Computed values

band alignment in G0W0 (on r2SCAN's bands) gives a Cd<sub>5</sub>Zn(SH)S<sub>5</sub>Cl(010) slab (Pmn2<sub>1</sub>) a G0W0 ionization potential of 8.13 eV and an E<sub>vac</sub> − E<sub>CBM</sub> (G0W0, most stable face) of 5.37 eV.

r2SCAN predicts that Li<sub>10</sub>Sr<sub>5</sub>Ge<sub>4</sub>SiO<sub>20</sub> (C2) has a density of 4.03 g cm⁻³, an energy relative to competing phases of 3 meV/atom and a cohesive energy E<sub>c</sub> of 5.07 eV atom⁻¹.

r2SCAN predicts that Sc<sub>3</sub>PdAl<sub>2</sub> (Fd-3m) has a net magnetic moment μ of 0.1 μ_B/atom.

HSE06 gives Ra<sub>2</sub>MgH<sub>2</sub>S<sub>2</sub> (Pnma) a calculated band gap of 3.7 eV.

HSE06+D3 gives In12SnSi11Se36 (P3m1) a net magnetic moment μ of 0.0 μ_B/atom.

HSE06+D3 gives BaSnS<sub>2</sub> (P2<sub>1</sub>/c) a calculated lowest direct bandgap of 2.32 eV, a calculated band gap with SOC of 2.16 eV, a density of 4.97 g cm⁻³ and an energy relative to competing phases of 86 meV/atom. As measured, BaSnS2 (P21/c) has a band gap of 2.4 eV (monoclinic) and a density of 4.6298 g/cm³ (monoclinic, from X-ray cell).

r2SCAN predicts that NaBaZrSbO<sub>6</sub> (P4<sub>2</sub>/mmc) has a ΔE for the lowest-energy site swap of two unlike atoms of -0.10 eV.

r2SCAN predicts that Zr<sub>9</sub>Ga<sub>2</sub>C<sub>6</sub> (P-31m) has a formation energy per atom of -0.8 eV atom⁻¹.